First-principles data

When a surface Zr atom (bonded to 6 O and H; 1.3 Å below the adsorbate-free surface's top heavy atom) beside reacted B2H6 (rearranged) on hydroxylated m-ZrO2(-111) at a bridging OH coverage of 4.5 nm⁻² (coverage 0.75 per nm²) is calculated with PBEsol ΔSCF on r²SCAN+rVV10 geometries (remark: its lab check passed, but had no case like this; its calibration, in a metal, may not carry over; other products may be lower; less sure for a transition metal in a compound), the Zr 3d5/2 BE (vs. E_vac of the adsorbate-free surface, one-point calibration to experiment) is 186.16 eV.